First-principles data

## AsP2 [Cmc21]
hybrid DFT (HSE06) results
calculated least direct gap: 1.92 eV
calculated band gap with spin-orbit coupling: 1.23 eV

## thallium indium diselenide [R-3m]
hybrid DFT (HSE06) results
calculated least direct gap: 1.07 eV
calculated band gap with spin-orbit coupling: 0.42 eV
experiment: TlInSe2 (I4/mcm): band gap = 1.22 eV (single crystal, 300 K, indirect); TlInSe2 (TlSe type, I4/mcm): smallest direct gap = 1.36 eV (single crystal, forbidden direct transition fit, optical absorption)

## AlCuMg3S5 [R3m]
hybrid DFT (HSE06) results
calculated least direct gap: 1.28 eV

## Al3AsS3 [C2221]
hybrid DFT (HSE06) results
calculated least direct gap: 3.02 eV

## UPtGe [R3m]
hybrid DFT (HSE06) results
calculated least direct gap: 0.86 eV

## HZO [P2/c]
hybrid DFT (HSE06) results
calculated least direct gap: 5.87 eV

## CaCd2Te4Zn [I-4]
HSE06+D3 results
calculated least direct gap: 2.24 eV
calculated band gap with spin-orbit coupling: 1.96 eV
density: 5.13 g/cm³
energy above competing phases: 139 meV/atom

## BeO9Si4 [C2]
HSEsol results
calculated least direct gap: 7.71 eV
density: 2.68 g/cm³
energy above competing phases: 26 meV/atom

## silicon nitride [C2/m]
DFT-PBEsol results
calculated least direct gap: 3.25 eV
experiment: Si3N4 (c (cubic), Fd-3m): band gap = 4.8 eV

## Ba6Sb2Te3 [R-3c]
hybrid DFT (HSE06) results
calculated least direct gap: 1.35 eV
calculated band gap with spin-orbit coupling: 1.24 eV

## ScBO3 [C2/c]
hybrid DFT (HSE06) results
calculated least direct gap: 6.47 eV

## Mg6Al2O9 [P-31m]
hybrid DFT (HSE06) results
calculated least direct gap: 6.69 eV

## InLaS4Sr [Pnma]
hybrid DFT (HSE06) results
calculated least direct gap: 2.71 eV
calculated band gap with spin-orbit coupling: 2.68 eV

## Bi2OSTe [P4/nmm]
hybrid DFT (HSE06) results
calculated least direct gap: 0.58 eV

## ScZnAsS [R3m]
HSE06+D3 results
calculated least direct gap: 1.53 eV
calculated band gap with spin-orbit coupling: 0.28 eV
density: 4.50 g/cm³
energy above competing phases: 62 meV/atom

## Ba4BrSbTe2 [I4/mmm]
hybrid DFT (HSE06) results
calculated least direct gap: 1.17 eV
calculated band gap with spin-orbit coupling: 1.01 eV